Task: estimate the MS-B86bl result for AgPt (P4/mmm) (1 + 1 superlattice).
Answer: density of states within about 0.4 eV of the Fermi level 0.852 states/eV per atom

Task: estimate the DFT-PBEsol result for ScAlB4 (Pmmm).
Answer: density of states within about 0.4 eV of the Fermi level 0.212 states/eV per atom, shear modulus (Hill average) 151.7 GPa, Young's modulus (Hill average) 363.9 GPa, highest zone-centre vibration of the computed cell 958.8 cm⁻¹, energy of mixing from ScB2 and AlB2 in the P6/mmm structure -14.09 meV/atom and Poisson's ratio (Hill average) 0.200

Q: What does DFT-PBEsol give for Ru2NiPdP2 (P-4m2) (remark: doubtful)?
A: The density of states within about 0.4 eV of the Fermi level is 0.522 states/eV per atom.

Q: What does optB88-vdW give for Ca3Pd6SnPb2 (Immm)?
A: The density of states within about 0.4 eV of the Fermi level is 0.497 states/eV per atom and the energy of mixing from CaPd2Sn and CaPd2Pb in the R-3m structure is -10.25 meV/atom.

Task: estimate the HSE03 result for RhCdIn (Imma).
Answer: density of states within about 0.4 eV of the Fermi level 0.289 states/eV per atom, shear modulus (Hill average) 47.69 GPa, Young's modulus (Hill average) 123.7 GPa, highest zone-centre vibration of the computed cell 229.5 cm⁻¹, energy of mixing from RhIn2 and RhCd2 in the I4/mcm structure -55.47 meV/atom and Poisson's ratio (Hill average) 0.297

Q: What does DFT-PBEsol give for Hf4IrAu (P4/mmm)?
A: The density of states within about 0.4 eV of the Fermi level is 0.591 states/eV per atom.

Task: estimate the HSEsol result for BaZn2AgGa (I4mm).
Answer: density of states within about 0.4 eV of the Fermi level 0.435 states/eV per atom, elastic constant C11 105.6 GPa, elastic constant C12 10.49 GPa, elastic constant C13 42.79 GPa, elastic constant C33 76.57 GPa and elastic constant C44 21.07 GPa

Task: estimate the HSE12s result for TaNb2C2 (C2/m).
Answer: density of states within about 0.4 eV of the Fermi level 0.308 states/eV per atom

Task: estimate the rVV10 result for NbSe3S8 (C2).
Answer: density of states within about 0.4 eV of the Fermi level 0.524 states/eV per atom and highest zone-centre vibration of the computed cell 358.1 cm⁻¹

Task: estimate the DFT-PBEsol result for YScAl2Ge2 (Pm).
Answer: density of states within about 0.4 eV of the Fermi level 0.328 states/eV per atom, highest zone-centre vibration of the computed cell 337.6 cm⁻¹ and energy of mixing from ScAlGe and YAlGe in the Cmcm structure 16.00 meV/atom

Task: estimate the DFT-PBEsol result for Y2Rh3Ge (R-3m).
Answer: density of states within about 0.4 eV of the Fermi level 0.530 states/eV per atom

Q: What does SOGGA give for Nb4CuAgAl6 (C2/m)?
A: The density of states within about 0.4 eV of the Fermi level is 0.454 states/eV per atom.

Q: What does DFT-PBEsol give for IrCo2Ga3 (P4/mmm)?
A: The density of states within about 0.4 eV of the Fermi level is 0.467 states/eV per atom, the spin polarisation near the Fermi level is 9.06 %, the highest zone-centre vibration of the computed cell is 270.9 cm⁻¹ and the largest spin moment on one atom is 0.295 μB.

Task: estimate the HISS result for Ba2Pt (R-3m).
Answer: density of states within about 0.4 eV of the Fermi level 0.529 states/eV per atom

Q: What does r2SCAN+D3(BJ)-ATM+SOC give for Mo2WB6 (R-3m)?
A: The density of states within about 0.4 eV of the Fermi level is 0.372 states/eV per atom.

Task: estimate the AM05 result for AlB5P5As (Pm).
Answer: density of states within about 0.4 eV of the Fermi level 0.060 states/eV per atom